Calculated properties

YOBr in P4/nmm; rev-vdW-DF2; mean electron effective mass 0.68 m_e
tetragonal BaCuSeF in No. 129, with the lattice vectors of BaCuTeF; PBE0; calculated smallest direct gap 3.056 eV; vs measured: BaCuSeF (P4/nmm): band gap 3.0 eV (298 K, bulk, undoped)
monoclinic Hf5TiC2N4 in No. 12; r²SCAN; density of states within about 0.4 eV of the Fermi level 0.272 states/eV per atom
rhombohedral Ag2F3 in No. 167, initial symmetry R-3c; SCAN (remark: doubtful: it includes the strain energy of another functional's geometry); formation energy -1.22 eV/atom
rhombohedral Nb4Mo2Co7 in No. 160; r²SCAN; density of states within about 0.4 eV of the Fermi level 1.079 states/eV per atom; spin polarisation near the Fermi level -19.44 %; largest spin moment on one atom 1.788 μB
tetragonal ordered GaP0.5As0.5 in No. 123, with the lattice vectors of In2PAs; r²SCAN+D3(BJ) (remark: doubtful); density of states within about 0.2 eV of the Fermi level 0.589 states/eV per atom
trigonal KWOsO6 in No. 149; LDA+U; largest spin moment on one atom 1.455 μB
hexagonal LuIrAl in No. 189; r²SCAN; lowest optical phonon at the zone centre (negative if imaginary) 76.93 cm⁻¹
Cu2FeAlO4 in P-3m1, +3% biaxial strain in the (10-10) plane; GGA-PBEsol (remark: doubtful); energy relative to the unstrained cell 20.35 meV/atom
rhombohedral Na3Ag3Bi2 in No. 166; mBEEF (remark: doubtful: the gap is so narrow that the bands may be inverted); mean electron effective mass 0.10 m_e
tetragonal TaMo7 in No. 123, uniaxial [110] strain of -1.6%; GGA-PBEsol; energy relative to the unstrained cell 5.179 meV/atom; uniaxial stress, positive in tension -6.627 GPa
monoclinic LiScTaCoCu2Al3 in No. 6, ε_biax = +1.6% in the (001) plane; HSE; volume 15.4 Å³/atom
tetragonal Ti2FeCo9 in No. 123; PET-OMat-S (machine-learned potential); elastic constant C44 120.6 GPa; Poisson's ratio (Hill average) 0.284; longitudinal speed of sound in a polycrystal 5.570 km/s; transverse speed of sound in a polycrystal 3.057 km/s; elastic Debye temperature 451.3 K
KHgF3 in Pm-3m; vdW-DF3-opt2; Poisson's ratio (Hill average) 0.400; longitudinal speed of sound in a polycrystal 3.732 km/s; transverse speed of sound in a polycrystal 1.525 km/s; elastic Debye temperature 193.5 K
orthorhombic Ni2AgPt4 in No. 44; GGA-PBEsol; formation energy 0.03 eV/atom
rhombohedral YGaN2 in No. 166; evGW0@r²SCAN; calculated smallest direct gap 2.873 eV